DFT results

Compound & Case & Theory & Remark & Result \\
\hline
single Cu atom on unsupported 1H-phase MoS$_{2}$ monolayer with one Mo atom removed & - & RPBE on r2SCAN+rVV10 geometries & the same calculation in r2SCAN+rVV10 missed its lab check; the saddle is unconfirmed & transition-state energy relative to the isolated atom, for passage through the sheet -4.04 eV; energy at the top of the pass-through path measured from the adatom state on the pristine monolayer -3.26 eV \\
one Mo atom on free-standing single-layer trigonal-prismatic (1H) MoS$_{2}$ with one top-face S vacancy, at 4% biaxial tensile strain & - & rev-vdW-DF2 on r2SCAN+rVV10 geometries & the same calculation in r2SCAN+rVV10 missed its lab check; the top is a crossing of two electronic states; a lower path may be missing & transition-state energy relative to the isolated atom, for passage through the sheet -2.63 eV; energy at the top of the pass-through path measured from the adatom state on the pristine monolayer -0.67 eV \\
one Nb atom on free-standing pristine monolayer GaSe & - & RPBE on r2SCAN+rVV10 geometries & the same calculation in r2SCAN+rVV10 missed its lab check; the top is a crossing of two electronic states; the highest hop lies on one face, not in the crossing & transition-state energy relative to the isolated atom, for passage through the sheet -1.00 eV \\
one tungsten atom on free-standing monolayer 1H-MoSe$_{2}$ with oxygen in place of one selenium of the upper face & - & HSE06+rVV10 on r2SCAN+rVV10 geometries & the same calculation in r2SCAN+rVV10 missed its lab check; the top is a crossing of two electronic states & transition-state energy relative to the isolated atom, for passage through the sheet -1.42 eV; energy at the top of the pass-through path measured from the adatom state on the pristine monolayer 0.14 eV \\
one W atom on free-standing monolayer 1T-TiS2 with one S vacancy in the upper face & - & HSE06+rVV10 on r2SCAN+rVV10 geometries & the same calculation in r2SCAN+rVV10 missed its lab check; a lower path may be missing; the highest hop lies on one face, not in the crossing & transition-state energy relative to the isolated atom, for passage through the sheet -3.52 eV; energy at the top of the pass-through path measured from the adatom state on the pristine monolayer 1.76 eV \\
one Re atom on free-standing graphene with a four-atom hole (one C and its three neighbours) whose 6 rim atoms each carry one H & - & RPBE on r2SCAN+rVV10 geometries & the same calculation in r2SCAN+rVV10 missed its lab check; a second code binds it more weakly & transition-state energy relative to the isolated atom, for passage through the sheet -0.70 eV \\
one Mg atom on free-standing monolayer 1T-SnS2 with two S vacancies, one in each face and as close as they can be & - & r2SCAN+rVV10 & this method missed its lab check; may not be converged & transition-state energy relative to the isolated atom, for passage through the sheet -1.07 eV; formation energy of the pass-through transition state, referenced to bulk Mg 0.74 eV; energy at the top of the pass-through path measured from the adatom state on the pristine monolayer 1.27 eV \\
GaS monolayer, free-standing, with one top-side S point vacancy and one Li atom & - & r2SCAN+rVV10 & this method missed its lab check & transition-state energy relative to the isolated atom, for passage through the sheet -0.61 eV; formation energy of the pass-through transition state, referenced to bulk Li 1.01 eV; energy at the top of the pass-through path measured from the adatom state on the pristine monolayer 0.58 eV \\
one Ru atom on suspended single-layer h-BN with a 21.8° tilt GB made of 5-7 rings, N-N bonded & - & rev-vdW-DF2 on r2SCAN+rVV10 geometries & the same calculation in r2SCAN+rVV10 missed its lab check; the highest hop lies on one face, not in the crossing & transition-state energy relative to the isolated atom, for passage through the sheet -0.22 eV; energy at the top of the pass-through path measured from the adatom state on the pristine monolayer 0.93 eV \\
P/h-BN (one atom on a free-standing monolayer with a single N vacancy) & the relaxed defect's two sides differ, and one is called the upper & rev-vdW-DF2 on r2SCAN+rVV10 geometries & r2SCAN+rVV10 missed the one such barrier measured; partly strain, at r2SCAN+rVV10's lattice constant & energy of the penetration transition state with respect to the isolated atom -4.88 eV; energy relative to an adatom on the pristine sheet (at the transition state for passing through) -4.71 eV \\
1T-TiS$_{2}$ monolayer, free-standing, with adjacent upper-face and lower-face S vacancies at minimum separation and one K atom & - & r2SCAN+rVV10 & this method missed its lab check; the empty opening is metastable & transition-state energy relative to the isolated atom, for passage through the sheet -0.69 eV; formation energy of the pass-through transition state, referenced to bulk K 0.23 eV; energy at the top of the pass-through path measured from the adatom state on the pristine monolayer 2.76 eV \\
W single atom + V_Te(top) + V_Te(bottom), same column, in free-standing 1H-MoTe$_{2}$ monolayer & - & RPBE on r2SCAN+rVV10 geometries & the same calculation in r2SCAN+rVV10 missed its lab check; the top is a crossing of two electronic states & transition-state energy relative to the isolated atom, for passage through the sheet -4.55 eV; energy at the top of the pass-through path measured from the adatom state on the pristine monolayer -3.49 eV \\
one H atom on unsupported defective graphene (single C vacancy) & - & rev-vdW-DF2 on r2SCAN+rVV10 geometries & r2SCAN+rVV10 missed the one such barrier measured; partly strain, at r2SCAN+rVV10's lattice constant & energy of the penetration transition state with respect to the isolated atom -3.85 eV; energy relative to ½ H2 (at the transition state for passing through) -1.43 eV; energy relative to an adatom on the pristine sheet (at the transition state for passing through) -2.90 eV \\
one Mn atom on substrate-free monolayer 1H-MoSe$_{2}$ with a Mo-centred vacancy complex that includes all six Se neighbours, three from each face & - & r2SCAN+rVV10 & this method missed its lab check; the empty opening is metastable & transition-state energy relative to the isolated atom, for passage through the sheet -4.50 eV; formation energy of the pass-through transition state, referenced to bulk Mn -1.04 eV; energy at the top of the pass-through path measured from the adatom state on the pristine monolayer -3.61 eV \\
isolated Hf atom on defective free-standing ML 1H-NbS$_{2}$ (one V_S, upper S sublayer) & - & RPBE on rev-vdW-DF2 geometries & the same calculation in r2SCAN+rVV10 missed its lab check & transition-state energy relative to the isolated atom, for passage through the sheet -4.31 eV; energy at the top of the pass-through path measured from the adatom state on the pristine monolayer 2.57 eV \\
single Li atom on a suspended 1T-PtSe$_{2}$ monolayer containing a single Pt vacancy & - & HSE06+rVV10 on r2SCAN+rVV10 geometries & the same calculation in r2SCAN+rVV10 missed its lab check & transition-state energy relative to the isolated atom, for passage through the sheet -2.14 eV; energy at the top of the pass-through path measured from the adatom state on the pristine monolayer -0.14 eV \\
one Rh atom on free-standing monolayer 1H-MoS2 with O in place of both S atoms of one column & - & HSE06+rVV10 on r2SCAN+rVV10 geometries & the same calculation in r2SCAN+rVV10 missed its lab check & transition-state energy relative to the isolated atom, for passage through the sheet 0.87 eV; energy at the top of the pass-through path measured from the adatom state on the pristine monolayer 3.51 eV \\
1T-PtS$_{2}$ monolayer, free-standing, with adjacent upper-face and lower-face S vacancies at minimum separation and one Ir atom & - & rev-vdW-DF2 on r2SCAN+rVV10 geometries & the same calculation in r2SCAN+rVV10 missed its lab check; the empty opening is metastable & transition-state energy relative to the isolated atom, for passage through the sheet -4.06 eV; energy at the top of the pass-through path measured from the adatom state on the pristine monolayer -0.15 eV \\
one Mo atom on free-standing pristine monolayer 1H-WS2 & - & rev-vdW-DF2 on r2SCAN+rVV10 geometries & the same calculation in r2SCAN+rVV10 missed its lab check & transition-state energy relative to the isolated atom, for passage through the sheet 1.43 eV \\